Simulation summary

Calculations on HfTiCu [P4/nmm] (+1.5% biaxial strain in the (110) plane) with r²SCAN yield a density of states within about 0.2 eV of the Fermi level of 0.494 states/eV per atom, an energy relative to the unstrained cell of 4.264 meV/atom and a mean in-plane stress, positive in tension of 2.802 GPa.
Calculations on TiPdTe4 [Cm, #8] with rev-vdW-DF2 yield a density of states within about 0.2 eV of the Fermi level of 0.454 states/eV per atom.
Calculations on Sc4MoIr3 [I4/mmm] with rev-vdW-DF2 yield a density of states within about 0.2 eV of the Fermi level of 0.995 states/eV per atom.
Calculations on Pr2O3 [P-3m1, #164] with PBEsol yield a density of states within about 0.2 eV of the Fermi level of 2.253 states/eV per atom, a spin polarisation near the Fermi level of 100 % and a largest spin moment on one atom of 1.857 μB.
Calculations on Nb3W3Ga2 [R32] (+1% biaxial strain in the (11-20) plane) with r²SCAN yield a density of states within about 0.2 eV of the Fermi level of 0.973 states/eV per atom.
With PBEsol, we obtain for MoCu3 [Fm-3m] (on the lattice of TiCu3) a density of states within about 0.2 eV of the Fermi level of 0.776 states/eV per atom and a mean Fermi velocity of 2.541 10⁵ m/s.
With LDA+U, we obtain for TmTlTe2 [R-3m, #166] (remark: not the ground state) a density of states within about 0.2 eV of the Fermi level of 1.104 states/eV per atom, a mean Fermi velocity of 2.222 10⁵ m/s, a spin polarisation near the Fermi level of -52.83 % and a largest spin moment on one atom of 1.227 μB.
Calculations on PdPt2Ni4 [C2/m, #12] with LDA yield a density of states within about 0.2 eV of the Fermi level of 1.665 states/eV per atom, a spin polarisation near the Fermi level of -57.72 % and a largest spin moment on one atom of 0.695 μB.
With rMS-RPBEl, we obtain for Ti [P6/mmm] (remark: doubtful: the average over energy may be far from the value at the Fermi level itself, and can even change the other way) a density of states within about 0.2 eV of the Fermi level of 0.867 states/eV per atom.
Calculations on Cu2ZnO3 [P-3m1, #164] with PBEsol yield a density of states within about 0.2 eV of the Fermi level of 0.687 states/eV per atom.
With r²SCAN, we obtain for Zr4TaC3N2 [R-3m] a density of states within about 0.2 eV of the Fermi level of 0.218 states/eV per atom.
Calculations on WNi7 [P-6m2, #187] with HSE06 yield a density of states within about 0.2 eV of the Fermi level of 0.348 states/eV per atom.